{"compound": "CsVBr3", "space_group": "P63/mmc", "method": "LDA+U", "net magnetic moment [μB/atom]": 0.60}
{"compound": "TiCoAs", "space_group": "F-43m", "system": "on the lattice of TiCoSb", "method": "B3LYP", "net magnetic moment [μB/atom]": 0.00}
{"compound": "VAlN2", "space_group": "#115", "method": "optB88-vdW", "net magnetic moment [μB/atom]": 0.45}
{"compound": "MgNiSb", "space_group": "#216", "system": "constrained to the MgPdSb lattice", "method": "DFT (PBEsol)", "net magnetic moment [μB/atom]": 0.00}
{"compound": "LuNi2Sn", "space_group": "#225", "system": "constrained to the LuPd2Sn lattice", "method": "DFT (PBEsol)", "net magnetic moment [μB/atom]": 0.00}
{"compound": "K2CuBr4", "space_group": "P4/mmm", "method": "DFT (PBEsol)", "remark": "doubtful", "net magnetic moment [μB/atom]": 0.08}
{"compound": "VWSi", "space_group": "#216", "method": "DFT (PBE)", "net magnetic moment [μB/atom]": 0.36}
{"compound": "LiTiTe2", "space_group": "#164", "method": "DFT (PBE)", "net magnetic moment [μB/atom]": 0.18}
{"compound": "LuNiSb", "space_group": "F-43m", "system": "on the lattice of TiNiSb", "method": "DFT-LDA", "net magnetic moment [μB/atom]": 0.00}
{"compound": "LiNi2Si", "space_group": "#225", "system": "constrained to the LiCu2Si lattice", "method": "WC", "net magnetic moment [μB/atom]": 0.00}
{"compound": "L10 TiGa", "system": "constrained to the TiAl lattice", "method": "DFT-LDA", "net magnetic moment [μB/atom]": 0.00}
{"compound": "VZr2CN2", "space_group": "#107", "method": "DFT (PBEsol)", "net magnetic moment [μB/atom]": 0.07}